DFT results

Crystal  Space group  System  Method  Result
NbIrAgPt  Pmmm, #47  on the lattice of NbIrRhPt  DFT (PBEsol)  DOS near E_F (about ±0.2 eV) 1.064 states/eV per atom; Fermi-surface average of v_F 2.947 10⁵ m/s; orientationally averaged unscreened plasma frequency 5.135 eV; directionally averaged resistivity–mean free path product 7.484 10⁻¹⁶ Ω m²
MnAu5  P-62m, #189  +6.75% shear strain between [0001] and [1-100]  PBEsol+SOC  DOS near E_F (about ±0.2 eV) 0.436 states/eV per atom; maximum site-projected spin moment 4.001 μ_B; maximum absolute site-resolved orbital moment m_orb 0.011 μ_B
SbGa3P2As2  P3m1, #156  at 4 GPa  DFT-LDA  DOS near E_F (about ±0.2 eV) 0.268 states/eV per atom
Cu2Ni2AsP  P4mm, #99  -  HSE06 hybrid DFT  DOS near E_F (about ±0.2 eV) 0.443 states/eV per atom
ScHfAu2  I4/mmm, #139  on the lattice of ScHfIr2  DFT (PBEsol)  DOS near E_F (about ±0.2 eV) 0.901 states/eV per atom; Fermi-surface average of v_F 4.695 10⁵ m/s; orientationally averaged unscreened plasma frequency 6.000 eV; Drude ħω_p (ab-plane component) 6.322 eV; c-axis unscreened plasma energy 5.299 eV; directionally averaged resistivity–mean free path product 7.345 10⁻¹⁶ Ω m²
TiRhZn  C2/c, #15  -  vdW-DF-C09  DOS near E_F (about ±0.2 eV) 0.624 states/eV per atom
Pd2Cd5Cu  Cmmm, #65  -  DFT (PBEsol)  DOS near E_F (about ±0.2 eV) 0.312 states/eV per atom
Ta2Mo2GeSi  P4mm, #99  -  LAK  DOS near E_F (about ±0.2 eV) 0.655 states/eV per atom